Simulation summary

Zr<sub>2</sub>SiN<sub>4</sub> (I-42d)
functional: PET-OMAD-S+D3(BJ) (machine-learned potential)
remark: without LO-TO splitting
maximum zone-center phonon frequency (no LO-TO splitting): 850 1/cm

ordered InP<sub>0.25</sub>As<sub>0.75</sub> (Pmm2)
functional: GFN1-xTB (tight binding)
remark: without LO-TO splitting
maximum zone-center phonon frequency (no LO-TO splitting): 327 1/cm

ordered Mg<sub>0.5</sub>Cd<sub>0.5</sub>S (R-3m), at 12 GPa
functional: DFT (PBE)
remark: without LO-TO splitting
maximum zone-center phonon frequency (no LO-TO splitting): 322 1/cm

ordered In<sub>0.5</sub>Al<sub>0.5</sub>N (Pmc2<sub>1</sub>), +1.6% equibiaxial strain in (001)
functional: PET-OMat-S (machine-learned potential)
remark: without LO-TO splitting
maximum zone-center phonon frequency (no LO-TO splitting): 679 1/cm